Crystal & Space group & Case & experiment & Theory & Result \\
\hline
pyrite-type CuS2 & - & - & a = 5.79 Å (cubic, synthesised at high pressure), density = 4.24 g/cm³ (pyrite type) & DFT-r2SCAN & unit cell dimension a 5.784 angstrom; D_calc 4.382 g/cm³; average nearest-neighbour interatomic distance 2.159 angstrom; minimum distance between any two atoms 2.012 angstrom \\
NiCdO2 & R-3m & - & - & DFT-PBEsol & unit cell dimension a 3.120 angstrom; lattice parameter c 15.38 angstrom \\
PdCo2 & P-6m2 & substitutional Au on the Pd site (Au(Pd)), 25% Au & - & DFT-PBEsol & unit cell dimension a 2.615 angstrom; lattice parameter c 12.40 angstrom; average distance from the impurity site to the 12 nearest atoms 2.673 angstrom; relative variation of the volume per atom 2.047 % \\
Mo4S3Se2Te3 & P3m1 & substitutional I on the Te site (I(Te)) (site 2 of 3), 1 in 9 & - & PBE+D3(BJ) & unit cell dimension a 3.304 angstrom; lattice parameter c 25.59 angstrom; relative variation of the volume per atom 0.048 % \\
NaAgSc2Te4 & P4/mmm & - & - & DFT-r2SCAN & unit cell dimension a 6.001 angstrom; lattice parameter c 5.917 angstrom \\
Hf2CuAl3 & Cm & - & - & DFT-PBEsol & unit cell dimension a 9.707 angstrom; unit cell dimension b 4.289 angstrom; lattice parameter c 6.217 angstrom \\
NiCo2Ti3Si3 & Amm2 & substitutional In on the Si site (In(Si)) (next to 4 Co, 2 Ni and 3 Ti), 16.7% In & - & DFT-PBEsol & unit cell dimension a 3.829 angstrom; unit cell dimension b 10.29 angstrom; lattice parameter c 6.027 angstrom; average distance from the impurity site to the 9 nearest atoms 2.619 angstrom; relative variation of the volume per atom 4.548 % \\
NiCo2Fe3 & P4/mmm & substitutional Cu on the Fe site (Cu(Fe)) (8-fold site), under -3% of biaxial strain in the (001) plane, 16.7% Cu & - & DFT-PBE & unit cell dimension a 2.780 angstrom; average distance from the impurity site to the 8 nearest atoms 2.484 angstrom; relative variation of the volume per atom -1.064 % \\